Computed values

Formula & System & Method & Remark & Surface excess stress parallel to the cell edge of length 5.04 Å (positive values indicate tension) [N/m] & Tension-positive surface stress at right angles to the cell's 5.04 Å side [N/m] & Absolute off-diagonal component of the surface stress tensor, with one axis along the 5.04 Å cell edge [N/m] \\
\hline
freestanding (110)-oriented HfO$_2$ thin film 8 cation layers thick, cut from the ferroelectric orthorhombic Pca2_1 phase & polar axis: c, surface substitution: one O by 2 Cl, substitutions per face: 1, cell area: 36 Å² & r2SCAN+rVV10 & not checked against measurements & -1.80 & 0.08 & 0.01 \\
freestanding (001)-oriented Hf$_{0.5}$Zr$_{0.5}$O$_2$ thin film 6 cation layers thick, cut from the ferroelectric orthorhombic Pca2_1 phase & spontaneous polarization along c, Hf/Zr/Hf/Zr plane sequence, 1 H$_2$O/26 Å² adsorbed on each face, 1 H⁺/26 Å² shifted from the + face to the − face & r2SCAN+rVV10 & not checked against measurements & 0.89 & -0.48 & 2.24 \\